formula, symmetry, system, method, remark, result
Pt₂S₃SeTaTe₂, #8, -, r²SCAN+D3(BJ), -, mean density of states in a window of roughly ±0.4 eV centred on E_F 0.385 states/eV per atom; highest Gamma-point phonon wavenumber of the calculated cell 380.9 cm^-1; TaPt₂S₃Se₃–TaPt₂S₃Te₃ mixing energy (Cm endmembers as reference) -14.65 meV per atom
HfNbRuN3, P312, -, r2SCAN meta-GGA, -, mean density of states in a window of roughly ±0.4 eV centred on E_F 0.524 states/eV per atom
AgAlCd₂O₄, #121, -, PBEsol+SOC, -, mean density of states in a window of roughly ±0.4 eV centred on E_F 0.223 states/eV per atom
CNV₂, #38, on the lattice of Ta2CN, DFT (PBEsol), -, mean density of states in a window of roughly ±0.4 eV centred on E_F 0.600 states/eV per atom
ruthenium monoaluminide, #10, -, optB88-vdW, -, mean density of states in a window of roughly ±0.4 eV centred on E_F 0.774 states/eV per atom
CaGe₂Sn₂, #12, -, r2SCAN meta-GGA, -, mean density of states in a window of roughly ±0.4 eV centred on E_F 0.265 states/eV per atom; highest Gamma-point phonon wavenumber of the calculated cell 175.9 cm^-1
CrSe₂Ti, #162, -, N12, -, mean density of states in a window of roughly ±0.4 eV centred on E_F 0.812 states/eV per atom; spin polarization near the Fermi level 8.95 %; maximum spin magnetic moment on a single atom 2.044 Bohr magnetons
CuMn, #123, on the lattice of MnPd, DFT-LDA, -, mean density of states in a window of roughly ±0.4 eV centred on E_F 0.772 states/eV per atom; maximum spin magnetic moment on a single atom 3.532 Bohr magnetons
Pd₄Ru₂Sc₃Zr₃, #139, -, HSE06 hybrid DFT, -, mean density of states in a window of roughly ±0.4 eV centred on E_F 0.491 states/eV per atom
NbTa₂V₃, #166, -, r²SCAN-L, -, mean density of states in a window of roughly ±0.4 eV centred on E_F 1.184 states/eV per atom; TaV₂–TaNb₂ mixing energy (Fd-3m endmembers as reference) 16.89 meV per atom
AsGa₃N₂, #44, -, DFT (PBEsol), -, mean density of states in a window of roughly ±0.4 eV centred on E_F 0.057 states/eV per atom; highest Gamma-point phonon wavenumber of the calculated cell 584.8 cm^-1
Cd₃Hg₃S₂Se₄, #164, -, HSE06 hybrid DFT, -, mean density of states in a window of roughly ±0.4 eV centred on E_F 0.239 states/eV per atom
V4WAl, P4/mmm, -, r2SCAN meta-GGA, -, mean density of states in a window of roughly ±0.4 eV centred on E_F 0.913 states/eV per atom; highest Gamma-point phonon wavenumber of the calculated cell 370.1 cm^-1
CNNb₂Ti₆, #225, -, vdW-DF3-opt2, -, mean density of states in a window of roughly ±0.4 eV centred on E_F 0.801 states/eV per atom; Ti₃NbN–Ti₃NbC mixing energy (Pm-3m endmembers as reference) -7.724 meV per atom
indium metal, #166, -, r2SCAN meta-GGA, -, mean density of states in a window of roughly ±0.4 eV centred on E_F 0.382 states/eV per atom
Nb4CuAg, P4mm, -, vdW-DF3-opt1, -, mean density of states in a window of roughly ±0.4 eV centred on E_F 0.826 states/eV per atom
Al₉MoPtW, #149, -, r2SCAN meta-GGA, -, mean density of states in a window of roughly ±0.4 eV centred on E_F 0.353 states/eV per atom
C₆Nb₂TaVW₂, #38, -, WC, -, mean density of states in a window of roughly ±0.4 eV centred on E_F 0.478 states/eV per atom
Bi₂CaHf, #12, -, r²SCAN+SOC, -, mean density of states in a window of roughly ±0.4 eV centred on E_F 0.267 states/eV per atom
Pt₃Se₁₀SnZr, #156, at 1.5 GPa, GFN1-xTB (tight binding), doubtful: it relaxed to a cell whose proportions differ from the given one's by over 8%, mean density of states in a window of roughly ±0.4 eV centred on E_F 0.529 states/eV per atom
AgAuV₁₀, #12, -, DFT (PBEsol), -, mean density of states in a window of roughly ±0.4 eV centred on E_F 1.196 states/eV per atom; shear modulus (VRH average) 65.58 GPa; Hill Young's modulus E_H 176.9 GPa; Hill-averaged Poisson ratio 0.349; longitudinal wave speed c_L in a polycrystal 5.841 km s⁻¹; v_t (polycrystal) 2.812 km s⁻¹
BiHf₄Sb₃Zn₄, #107, -, HSE06 hybrid DFT, -, mean density of states in a window of roughly ±0.4 eV centred on E_F 0.316 states/eV per atom; ZnHfBi–ZnHfSb mixing energy (P4/nmm endmembers as reference) 4.255 meV per atom
TiMo3S5Te3, P3m1, -, DFT-LDA, -, mean density of states in a window of roughly ±0.4 eV centred on E_F 0.296 states/eV per atom
Mo₂S₈TaW, #156, "+1.5% biaxial strain in the (0001) plane, other dimensions held", HSE06+D3(BJ), -, mean density of states in a window of roughly ±0.4 eV centred on E_F 0.150 states/eV per atom; strain energy E_s 7.637 meV per atom; mean in-plane stress (negative in compression) 4.670 GPa
GaAl3As4, P2/m, -, r²SCAN+rVV10, -, mean density of states in a window of roughly ±0.4 eV centred on E_F 0.261 states/eV per atom
AgAuIn₂Zr₈, #12, -, HSE06 hybrid DFT, -, mean density of states in a window of roughly ±0.4 eV centred on E_F 0.643 states/eV per atom
Ca₂LaNiSr, #123, -, r²SCAN+SOC, -, mean density of states in a window of roughly ±0.4 eV centred on E_F 0.859 states/eV per atom
CCoCrFeGa, #47, -, DFT-LDA, -, mean density of states in a window of roughly ±0.4 eV centred on E_F 1.054 states/eV per atom; spin polarization near the Fermi level -7.43 %; maximum spin magnetic moment on a single atom 1.139 Bohr magnetons
AlTaV, #74, -, optB86b-vdW, -, mean density of states in a window of roughly ±0.4 eV centred on E_F 0.845 states/eV per atom
Al₃BW₈, #89, -, DFT-LDA, -, mean density of states in a window of roughly ±0.4 eV centred on E_F 0.650 states/eV per atom
Al₉HfNbW, #42, -, HSE06 hybrid DFT, -, mean density of states in a window of roughly ±0.4 eV centred on E_F 0.143 states/eV per atom
C₂Co₄LaNi₂Sc, #139, -, r²SCAN+rVV10, -, mean density of states in a window of roughly ±0.4 eV centred on E_F 0.629 states/eV per atom